KBiP2S6 in P2_1 | r2SCAN meta-GGA (remark: signs depend on the cell's orientation) | piezoelectric tensor component e34: -0.10 C/m2 | piezoelectric tensor component e36: -0.11 C/m2
SrAlSiH in P3m1 | r2SCAN meta-GGA (remark: signs depend on the cell's orientation) | piezoelectric tensor component e15: 0.07 C/m2 | piezoelectric tensor component e22: 0.30 C/m2 | piezoelectric tensor component e31: -0.13 C/m2 | piezoelectric tensor component e33: -0.62 C/m2
BGSe in Pc | r2SCAN+rVV10 and r2SCAN (remark: signs depend on the cell's orientation) | piezoelectric tensor component e31: 0.03 C/m2 | piezoelectric tensor component e32: -0.14 C/m2 | piezoelectric tensor component e33: 0.19 C/m2 | piezoelectric tensor component e35: 0.30 C/m2
Sn4TeS3 in Pm | r2SCAN+rVV10 and r2SCAN (remark: signs depend on the cell's orientation) | piezoelectric tensor component e11: 0.41 C/m2 | piezoelectric tensor component e12: 0.19 C/m2 | piezoelectric tensor component e13: -0.26 C/m2 | piezoelectric tensor component e15: 0.11 C/m2 | piezoelectric tensor component e24: -0.06 C/m2 | piezoelectric tensor component e26: 0.30 C/m2
InSe3 in P1 | r2SCAN+rVV10 and r2SCAN (remark: signs depend on the cell's orientation) | piezoelectric tensor component e11: 0.14 C/m2 | piezoelectric tensor component e12: -0.18 C/m2 | piezoelectric tensor component e13: -0.61 C/m2 | piezoelectric tensor component e14: -0.19 C/m2 | piezoelectric tensor component e15: 0.01 C/m2 | piezoelectric tensor component e16: 0.01 C/m2
Al5C3N in P6_3mc | r2SCAN meta-GGA (remark: signs depend on the cell's orientation) | piezoelectric tensor component e15: 0.01 C/m2 | piezoelectric tensor component e31: 0.07 C/m2 | piezoelectric tensor component e33: -0.49 C/m2